Computed values

compound	system	functional	remark	C_Q(¹⁷O) [MHz]
InGaZnO4 (amorphous, low density, 5.53 g/cm³)	O atom (bonded to 1 In, 2 Ga and 1 Zn; 3.99 Å from the defect) at interstitial H (charge +1; as a hydroxyl; nearest metals Zn at 2.4 Å, Zn at 2.4 Å, Zn at 2.4 Å, Ga at 2.4 Å and In at 2.7 Å)	HSE06 on r2SCAN geometries	such values missed their lab check; a learned potential made the glass	-2.23